Simulation summary

[ωB97M-V/SMD//B3LYP-D4] first transition state in the aqueous cleavage of the Zn-O bond of Zn(OH)(H2O)2-OGa(OH)2(H2O) (a cluster model of an oxide of In, Ga, Zn or Sn, such as IGZO or ITO) by HF, 3 further explicit waters, etchant at 1 mol/L, a path on which the metal first binds the new group; at this point: Zn-F forms: Wiberg bond index of the Zn–O bond to the leaving group = 0.15